Zn$_{2}$SiO$_{4}$ glass, reaction Si-O + H2O → Si-OH + H-O of one molecule with one Si-O bond, at one 1.59 Å bond picked for a low product, with the attacked Si bonded to 4 O, and the leaving O to 1 Si and 1 Zn at an angle of 145° to the bond, in the product by r²SCAN+rVV10 (remark: a learned potential made the glass; other bonds change too; the molecule splits at another bond first) → distance from the attacked Si to the leaving O 3.62 Å, distance from the attacked Si to the molecule's O 1.65 Å, distance from the molecule's O to the transferred H 3.15 Å, distance from the leaving O to the transferred H 0.98 Å
intergranular diffusion of C along the Σ5 (210)[001] symmetrical tilt boundary in fcc Rh by RPBE (remark: the same calculation in r2SCAN missed its lab check) → segregation energy from its most stable site in bulk Rh (negative if bound) -0.89 eV
a-InGaZnO (In:Ga:Zn = 10:1:1), In atom (bonded to 6 O; 3.84 Å from the defect) at interstitial H (charge +1; as a hydroxyl; nearest metals In at 2.6 Å, In at 2.7 Å, In at 2.7 Å, Ga at 2.9 Å and In at 3.0 Å) by r²SCAN (remark: such values missed their lab check, which had only other elements; a learned potential made the glass) → quadrupole coupling C_Q of ¹¹⁵In 127 MHz, field-gradient asymmetry η 0.37
amorphous InGaZnO4 of low density (5.53 g/cm³), O atom (neighbours Ga at 1.83 Å (which has 3 O), In at 2.18 Å (5 O), In at 2.19 Å (5 O); 2.8 Å from the defect) at an O vacancy holding one H (charge 0; as H on metal; the missing O was bonded to 1 In and 2 Ga; nearest metals Ga at 1.6 Å, In at 2.1 Å, Ga at 2.4 Å, In at 3.5 Å and Zn at 3.5 Å) by HSE06 on r²SCAN geometries (remark: not checked against measurements; a learned potential made the glass; this form is never the stable one in HSE06) → isotropic ¹⁷O hyperfine coupling -79.0 MHz, principal ¹⁷O hyperfine value (smallest in size) -50.0 MHz, principal ¹⁷O hyperfine value (middle in size) -51.0 MHz, principal ¹⁷O hyperfine value (largest in size) -135 MHz
Mg and Hf co-doped wurtzite AlN (8.33% and 8.33% of cation sites, respectively), single-domain, fully relaxed Al$_{40}$Mg$_{4}$Hf$_{4}$N$_{48}$ supercell, one special quasi-random structure by PBEsol (remark: not checked against measurements) → piezoelectric constant e33 1.99 C/m², piezoelectric constant e31 -0.70 C/m², piezoelectric constant e15 -0.33 C/m², piezoelectric constant e31,f of a clamped film -1.52 C/m²
a-Al$_{2}$O$_{3}$ between tungsten (110) contacts, Al atom (bonded to 3 O at 1.80 to 1.91 Å, 1 W at 2.65 Å and 1 Al at 2.81 Å; 2.4 Å into the amorphous Al2O3 from the electrode's outer plane) in a stack by PBEsol ΔSCF on r²SCAN geometries (remark: atoms' shifts narrowly missed their lab check; one small model of the interface; the stack has a lower, rebuilt form; the shift's zero is unsure by a few tenths of an eV; the frozen core made Al's shifts 12% off in test molecules) → core-level Al 2p binding-energy shift (relative to the mean line 3 to 5.5 Å from the metal in the amorphous Al2O3) -1.69 eV, initial-state part of the Al 2p shift (relative to the mean line 3 to 5.5 Å from the metal in the amorphous Al2O3) -0.91 eV, final-state (screening) part of the Al 2p shift (relative to the mean line 3 to 5.5 Å from the metal in the amorphous Al2O3) -0.78 eV
the reaction hfac* → CF2C(O)CHC(CF3)O* + F* on Ru(0001), hfac: hexafluoroacetylacetonate by harmonic transition-state theory on rev-vdW-DF2 (remark: this method missed its lab check on barriers) → log10 of the forward rate constant in s⁻¹ (200 °C) 6.2, log10 of the forward rate constant in s⁻¹ (300 °C) 7.4, log10 of the forward rate constant in s⁻¹ (400 °C) 8.3, log10 of the backward rate constant in s⁻¹ (300 °C, per site at unit coverages) 2.2
baddeleyite (ZrO$_{2}$), nitrogen in an interstitial position ($\mathrm{N_{i}}$), charge +2, spin 1/2, about C1 symmetry, nucleus: N with 2 O at 1.35 to 1.36 Å and 3 Zr at 2.41 to 2.93 Å, part of the defect and with the most spin by PBEsol on HSE06 geometries → isotropic ¹⁴N hyperfine coupling a 26.0 MHz, axial ¹⁴N hyperfine coupling b (A∥ = a + 2b) 37.0 MHz, quadrupole coupling eQVzz/h of ¹⁴N 4.98 MHz, net spin on the atom (in its Voronoi cell) 0.599 electrons